r2SCAN meta-GGA gives Zn on Si's site next to Zn on Si's site in diamond cubic Si (Fd-3m) (net spin 1 μB at charge -1 and 0 μB at charge -2) (remark: depends on the cell's size; such values missed their lab check) an emission width at 0 K (electron capture at charge -1) of 0.06 eV and an emission width at 0 K (hole capture at charge -2) of 0.05 eV.

GGA-PBEsol gives C interstitial at the coincidence-site-lattice interface between IrAl(110) and O-terminated α-SiO2(0001) (quartz) (one impurity atom per 1.27 nm², near-coincidence match of 10:6 surface cells, in-plane rotation 0°, misfit accommodated by straining SiO2 1.4% and -0.6%) (remark: not checked against measurements; an idealized interface, with no sites tried inside the SiO2; the partner has distorted) a segregation energy from an interstitial site in bulk IrAl (negative if bound) (most stable site) of -4.60 eV.

transition-state theory on HSE06-D3(BJ)//r2SCAN+rVV10 gives the reaction O-GaMe2* + N2O → O-GaMe(OMe)* + N2 (oxidant's insertion; following O-H* + GaMe3 → O-GaMe2* + CH4; the grafted Ga is bonded to one O and one OH of the surface) on low-cristobalite SiO2(101) carrying 4.9 single (Q³) SiOH groups per 100 Å² (slab area 1.63 nm² per cell) (remark: not checked against measurements) a log10 of the rate of crossing the barrier in s⁻¹ (from the gas at 1 Torr, per free site, 100 °C) of -24.7, a log10 of the rate of crossing the barrier in s⁻¹ (from the gas at 1 Torr, per free site, 200 °C) of -18.8, a log10 of the rate of crossing the barrier in s⁻¹ (from the gas at 1 Torr, per free site, 300 °C) of -15.0, a log10 of the rate of crossing the barrier in s⁻¹ (from the gas at 1 Torr, per free site, 400 °C) of -12.3, a log10 of the rate constant of crossing the barrier in s⁻¹ (from the adsorbed state, 100 °C) of -18.0 and a log10 of the rate constant of crossing the barrier in s⁻¹ (from the adsorbed state, 200 °C) of -11.5.

HSE06 hybrid DFT predicts that a complex of Ge incorporated on the Si sublattice and Hf incorporated on the Si sublattice in beta-Si3N4 (P63/m) (total spin moment of 0 μB in the 0 charge state and 1 μB in the -1 charge state) (remark: one charge is never the lowest (negative U); the pair isn't bound at some charges) has a transition level above valence band (0/-1) of 4.68 eV and a transition level below conduction band (0/-1) of 1.09 eV.

HSE06-D3(BJ)//r2SCAN+rVV10 gives the ligand transfer F* + HCl → Cl* + HF, which hands Cl to a top Ca atom (originally bonded to 7 F) on CaF2(111) (1.52 nm² cell) (remark: not checked against measurements) an energy of the most strongly bound state found (relative to the separated reactants) of -1.01 eV and a reaction energy (from the most strongly bound state found to the separated products) of 0.68 eV.

RPBE on r2SCAN geometries gives Nb on Ta's site in Ta4N5 (I4/m) (remark: not checked against measurements) a solution energy (against bulk Nb and bulk Ta) of -0.01 eV.

LAK on r2SCAN geometries predicts that an O atom (bonded to 3 Ga; 3.21 Å from the defect) at interstitial H (charge -1; as a hydroxyl; nearest metals Ga at 2.4 Å, Ga at 2.5 Å, Zn at 2.8 Å, Ga at 2.9 Å and Ga at 3.0 Å) in amorphous GaZnO_x (Ga/Zn = 5/1) (remark: such values missed their lab check; a learned potential made the glass; metals trap two of the electrons; includes a lasting rearrangement of the glass) has a quadrupole coupling C_Q of ¹⁷O of 5.66 MHz.

r2SCAN meta-GGA predicts that Ag at the Σ5 (001) twist GB in fcc Ir (most stable solute configuration, Γ = 1/0.74 atoms/nm²) has a shortest Ag-Ir distance from the solute of 2.80 Å, a Bader charge of the Ag solute of 0.22 e and a Voronoi volume of the Ag solute of 16.5 Å³.

r2SCAN-D4/SMD//B3LYP-D4 predicts that wet-chemical oxidation of the Ge-Ge bond in the germanium model cluster Ge(GeH3)3-GeH3 by aqueous H2O2 containing HF (extra explicit H2O: 3, etchant: 1 M and preassociated, oxidation: single-step) (remark: this method missed its lab check; B3LYP-D4 and ωB97M-V disagree, so the saddle may be misplaced; ωB97M-V's barriers for Ge and SiGe are far above those from measured etch rates) has a Gibbs energy barrier at 25 °C (largest rise from the reactants or any minimum reached first) of 101.3 kJ/mol and a log10 of the Eyring rate per bond in s⁻¹ (25 °C, 1 mol/L of preassociated etchant) of -5.0.

r2SCAN meta-GGA gives a Ga atom (bonded to 4 O; 3.52 Å from the defect) at an O vacancy holding two H (charge 0; as two H on metals; the missing O was bonded to 2 Ga and 1 Zn; nearest metals Ga at 1.8 Å, Zn at 2.0 Å, Zn at 3.0 Å, Zn at 3.1 Å and Ga at 3.2 Å) in amorphous Ga-Zn oxide (Ga:Zn = 1:1) (remark: not checked against measurements; a learned potential made the glass; includes a lasting rearrangement of the glass; with the core hole its sign may differ) an initial-state Ga 1s binding-energy shift (relative to its element's mean in the defect-free film) of -0.26 eV and an initial-state Ga 1s binding-energy shift (relative to the same atom without the defect) of -0.04 eV.

r2SCAN meta-GGA predicts that an O atom (bonded to 2 In and 1 Ga at 1.84 to 2.33 Å) in amorphous indium gallium zinc oxide with an atomic ratio of In:Ga:Zn = 1:4:1 (defect-free quenched configuration #5) (remark: such values missed their lab check; a learned potential made the glass) has a quadrupole coupling C_Q of ¹⁷O of 4.68 MHz and a field-gradient asymmetry η of 0.68.

LC-ωPBE-D3(BJ)/SMD//B3LYP-D4 gives the aqueous cleavage of the Si-P bond of SiH2(OH)-PH2 (a cluster model of phosphorus-doped silicon) by acid hydrolysis with H3O⁺ (with 3 extra water molecules treated explicitly, 1 mol L⁻¹ etchant, direct pathway involving no adduct) (remark: this method missed its lab check; the change with temperature is unreliable; probably too high, as the hydronium must stay beside the bond) a log10 of the Eyring rate per bond in s⁻¹ (80 °C, 1 mol/L of etchant) of 0.9 and a log10 of the Eyring rate per bond in s⁻¹ (160 °C, 1 mol/L of etchant) of 1.5.

rev-vdW-DF2 predicts that the band of the skeletal bend at N bonded to two C and two Cu (mixed with the rock of CH3 bonded to N; symmetric Cu-N stretch of N bonded to two C and two Cu; one mode per cell) at the reacting site after the step SiMe3(NMe2) → SiMe3* + NMe2* on bare Cu(100) (1.0 nm² cell) (remark: not checked against measurements; the product may have lower forms) has an infrared intensity (per cell, field normal to the surface) of 0.3 km/mol.

GGA-PBEsol gives the band of the C-H stretch of CH2 bonded to three Ru (the lower in wavenumber of 2 such; one mode per cell) at the reacting site after the step Me* → CH2* + H* (earlier: Me is adsorbed alone) on clean Ru(0001) surface (supercell cross-section 1.0 nm²) (remark: such values missed their lab check in r2SCAN+rVV10; the product may have lower forms) a harmonic wavenumber of 1875 cm-1.

HSE06 hybrid DFT gives a vacant Si site near the interface of SiO2 on 4H-SiC(1-100) (in 4H-SiC, d = 3.7 Å from interface 1, site CN = 4 (C)) (remark: one site in one model; this method missed its lab check) a vertical level above valence band of 4H-SiC (charge -1 to -2) of 2.73 eV, a relaxation energy after the vertical transition (charge -1 to -2) of 0.45 eV, a vertical level above valence band of 4H-SiC (charge -2 to -1) of 1.89 eV, a relaxation energy after the vertical transition (charge -2 to -1) of 0.39 eV and a mass-weighted displacement ΔQ between the charge states (-1/-2) of 1.2 amu^½ Å.

HISS gives As on Te's site in zinc-blende CdTe (F-43m) (net spin 1 μB at charge 0 and 0 μB at charge -1) (remark: one charge is never the lowest (negative U); this method missed its lab check) a transition level above valence band (0/-1) of 0.26 eV and a transition level below conduction band (0/-1) of 1.59 eV. Measurements on CdTe (F-43m) find a defect level above the valence band of 92 meV (for As, shallow acceptor, Te site).

G0W0@ωB97X-D3(BJ)//ωB97X-D3(BJ) gives gaseous TiCl2(OEt) (name: dichloro(ethoxo)titanium) (remark: not checked against measurements) a binding energy of occupied level 7 (counted from the highest, with levels of like energy grouped) of 12.6 eV, a binding energy of occupied level 8 (counted from the highest, with levels of like energy grouped) of 12.9 eV, a binding energy of occupied level 9 (counted from the highest, with levels of like energy grouped) of 13.0 eV, a binding energy of occupied level 10 (counted from the highest, with levels of like energy grouped) of 14.0 eV, a binding energy of occupied level 11 (counted from the highest, with levels of like energy grouped) of 14.2 eV and a binding energy of occupied level 12 (counted from the highest, with levels of like energy grouped) of 15.2 eV.

r2SCAN+rVV10 predicts that the reaction O-H* + O-Al(OMe)2* → (O)2Al(OMe)* + MeOH (later ligand exchange; following O-H* + Al(OMe)3 → O-Al(OMe)2* + MeOH; the grafted Al is bonded to one O and two OH of the surface) on hydroxylated Al2O3(0001) of the α phase, with 15.3 bridging OH groups per nm² (slab area 1.37 nm² per cell) has a highest occupied level of the slab (after the step, with any gaseous product gone, relative to vacuum) of -5.80 eV, a lowest unoccupied level of the slab (after the step, with any gaseous product gone, relative to vacuum) of -0.84 eV and a change in the cell's outward dipole (after the step, with any gaseous product gone, from the surface before the step) of 0.10 e Å.

HSE06 hybrid DFT gives Ag incorporated on the Zn sublattice in zinc selenide (ZnSe) (most stable configuration of each charge state) (remark: not checked against measurements) a transition level above valence band (0/-1) of 0.38 eV, a pressure coefficient of the transition level's height above the valence band (0/-1) of 4 meV/GPa and a pressure coefficient of the transition level's depth below the conduction band (0/-1) of 68 meV/GPa. Experiment gives ZnSe (F-43m) a defect level above the valence band of 431 meV (for Ag, acceptor).

r2SCAN-D4//ωB97X-D3(BJ) gives the reactant complex of the gas-phase ligand exchange Zr(C2H5)F3 + Zn(C2H5)2 → Zr(C2H5)2F2 + Zn(C2H5)F (singlet) (remark: not checked against measurements) an enthalpy at 298 K relative to the separated reactants of -23.1 kJ/mol.

r2SCAN+rVV10 predicts that the reaction GeH4(g) → GeH3* + H* (dissociative adsorption; GeH3 goes to the B atom and H to the Ge atom) at the two atoms of one dimer (bare Ge and bare B) on adsorbate-free Ge(001)-(2×1) (periodic surface cell, 2.56 nm²) (remark: the saddle may be that of another motion) has a Ge-B distance at the transition state (a bond that the reaction forms) of 3.28 Å, a H-Ge distance at the transition state (a bond that the reaction forms) of 3.09 Å, a Ge-H distance at the transition state (a bond that the reaction breaks) of 1.55 Å and a lower bound on the transition state's imaginary frequency of 148 cm-1.

HSE06 hybrid DFT predicts that an O vacancy near the interface of HfO2/SiO2 on the Si(110) substrate (in amorphous SiO2, 0.2 Å from interface 1 with the upper Si(110) face, site coordinated by 2 Si) (remark: one site in one model; one charge is only metastable; not converged with the cell's size; this method missed its lab check; includes rebonding) has a mass-weighted displacement ΔQ between the charge states (+2/0) of 16.8 amu^½ Å.

HSE06+D3(BJ)//r2SCAN+rVV10 predicts that Fe_4 cluster on 1L-WS2 (before reaction with the surface) (remark: the same calculation in r2SCAN+rVV10 missed its lab check; the flat form isn't level) has an energy of the heaped or upright form less the flat-lying form of -0.14 eV.

PBEsol at r2SCAN's lattice gives a complex of a Sr monovacancy and an interstitial H atom in tetragonal SrTiO3 (I4/mcm) (Cs geometry, charge q = -1) (remark: the perfect host has unstable modes in r2SCAN) a bond length H-O (at the defect) of 0.979 Å and a distance H···O (to the nearest acceptor that the defect's H faces) of 2.581 Å.

r2SCAN+rVV10//rev-vdW-DF2 gives Mo(C6H6)(CO)3* → Mo(cyclo[CCHCHCHCHCH])(CO)3* + H* on Mo(110) with 1.7 C6H6 per nm² already adsorbed (cell cross-section 1.75 nm^2) (remark: the same calculation in rev-vdW-DF2 missed its lab check on clean surfaces' barriers; the barrier may be too high, as the path starts above the reactants' lowest state) an activation barrier from the adsorbed reactant of 2.30 eV and an energy of the transition state relative to the gas-phase reactant of -3.67 eV.

r2SCAN meta-GGA gives a Zn atom (bonded to 5 O; 3.92 Å from the defect) at an O vacancy holding one H (charge +1; as H on metal; the missing O was bonded to 1 Ga and 2 Zn; nearest metals Ga at 1.8 Å, Zn at 2.1 Å, Zn at 2.8 Å, Zn at 3.2 Å and Zn at 3.3 Å) in amorphous indium gallium zinc oxide with an atomic ratio of In:Ga:Zn = 1:1:4 (remark: such values missed their lab check; a learned potential made the glass) a quadrupole coupling C_Q of ⁶⁷Zn of -28.2 MHz and a field-gradient asymmetry η of 0.32.

r2SCAN meta-GGA predicts that an O2 molecule at an interstitial site in amorphous InGaZnO with an In:Ga:Zn ratio of 4:1:1 (averaged over sites lining the voids) (remark: a learned potential made the glass; not checked against measurements; it may sooner change its charge at most sites; a lower hop is often missed; one hop doesn't show how mobile it is; the sites that gave a value needn't be typical) has a lowest single-hop barrier (charge 0, O2 moves to another place) of 1.70 eV.

r2SCAN meta-GGA predicts that O_i point defect near the interface of a-HfO2 on a-In2O3 (in amorphous In2O3, 6.8 Å away from interface 1, relaxed coordination 1 × In + 2 × O in charge state +2 and 4 × In in charge state -2) (remark: one site in one model; shallow levels aren't counted; the defect moves or rebonds away from this site; its depth differs with its charge) has a stable charge with the Fermi level at the VBM of amorphous In2O3 of 2 e and a stable charge with the Fermi level at the CBM of amorphous In2O3 of 0.00 e.

DLPNO-CCSD(T)/CBS//B3LYP-D4 plus ωB97M-V/SMD solvation gives OH⁻-mediated Si–O bond scission in the SiO2 model cluster Si(OSiH3)F2-OSiH3 in water (extra explicit waters: 2, etchant: 1 M, mechanism: associative) (remark: this method missed its lab check) a Gibbs energy of the first transition state relative to the separated reactants (Si-O forms and H transfer, 25 °C) of 33.1 kJ/mol, a Gibbs energy of the intermediate relative to the separated reactants (adduct, 25 °C) of -58.2 kJ/mol, a Gibbs energy of the second transition state relative to the separated reactants (Si-O breaks, 25 °C) of 3.8 kJ/mol and a Gibbs energy of the product complex relative to the separated reactants (25 °C) of -51.7 kJ/mol.

G0W0@ωB97X-D3(BJ)//ωB97X-D3(BJ) predicts that gaseous MgF(OH) (name: fluoro(hydroxo)magnesium) has a binding energy of occupied level 1 (counted from the highest, with levels of like energy grouped) of 11.4 eV.

a mean-field microkinetic model on rev-vdW-DF2 (worse than guessing on published processes) gives the Pt(acac)2/NH3 thermal ALD process for Pt on Pt(111) (doses: 10 Pa for 2 s then 100 Pa for 10 s, with 5 s purges, acac: acetylacetonate) (remark: this model missed its lab check; the model has no sink for the precursor's carbon, so any that stays limits growth; no sign that the precursor is stable; the precursor may go on decomposing, so the real window may end far lower; the film may be impure) a highest temperature of the ALD window (scanned from 50 to 400 °C) of 400 °C.

r2SCAN+rVV10 predicts that polar o-Hf0.5Zr0.5O2 co-doped on the cation sublattice with Sc (12.5%) and Mo (6.25%) (zero stress, one Hf13Zr13Sc4Mo2O64 SQS supercell, coherent switching, oxygen moving across the cation planes, Pbcm pathway) has a mean travel of the anions relative to the cations of 0.729 Å and an effective charge of an anion over its travel of -2.04 e.